{"compound": "SiGe", "space_group": "Cm, no. 8", "system": "neutral Ge vacancy (site 2 of 5), Si-rich environment, 30 atoms per supercell", "method": "DFT (PBEsol)", "remark": "doubtful", "formation energy E_f [eV]": 2.24}